Simulation summary

G0W0@ωB97X-D3(BJ)//ωB97X-D3(BJ) run on gaseous W(CO)4(N2), name: tetracarbonyl(dinitrogen)tungsten (remark: not checked against measurements) finished: binding energy of occupied level 7 (counted from the highest, with levels of like energy grouped) = 15.8 eV, binding energy of occupied level 8 (counted from the highest, with levels of like energy grouped) = 16.0 eV, binding energy of occupied level 9 (counted from the highest, with levels of like energy grouped) = 16.5 eV, binding energy of occupied level 10 (counted from the highest, with levels of like energy grouped) = 17.0 eV, binding energy of occupied level 11 (counted from the highest, with levels of like energy grouped) = 18.2 eV, binding energy of occupied level 12 (counted from the highest, with levels of like energy grouped) = 18.7 eV
G0W0@ωB97X-D3(BJ)//ωB97X-D3(BJ) run on gaseous Ge(OEt)2, name: diethoxogermanium finished: binding energy of occupied level 7 (counted from the highest, with levels of like energy grouped) = 14.0 eV, binding energy of occupied level 8 (counted from the highest, with levels of like energy grouped) = 14.2 eV, binding energy of occupied level 9 (counted from the highest, with levels of like energy grouped) = 14.6 eV, binding energy of occupied level 10 (counted from the highest, with levels of like energy grouped) = 15.6 eV, binding energy of occupied level 11 (counted from the highest, with levels of like energy grouped) = 15.8 eV, binding energy of occupied level 12 (counted from the highest, with levels of like energy grouped) = 16.3 eV
G0W0@ωB97X-D3(BJ)//ωB97X-D3(BJ) run on gaseous P(NH2)2, name: diamidophosphorus (remark: not checked against measurements) finished: binding energy of occupied level 7 (counted from the highest, with levels of like energy grouped) = 14.6 eV, binding energy of occupied level 8 (counted from the highest, with levels of like energy grouped) = 17.0 eV, binding energy of occupied level 9 (counted from the highest, with levels of like energy grouped) = 17.4 eV, binding energy of occupied level 10 (counted from the highest, with levels of like energy grouped) = 18.9 eV, binding energy of occupied level 11 (counted from the highest, with levels of like energy grouped) = 19.4 eV, binding energy of occupied level 12 (counted from the highest, with levels of like energy grouped) = 26.8 eV
G0W0@ωB97X-D3(BJ)//ωB97X-D3(BJ) run on gaseous SiH(OEt), name: ethoxohydridosilicon finished: binding energy of occupied level 7 (counted from the highest, with levels of like energy grouped) = 16.5 eV, binding energy of occupied level 8 (counted from the highest, with levels of like energy grouped) = 17.9 eV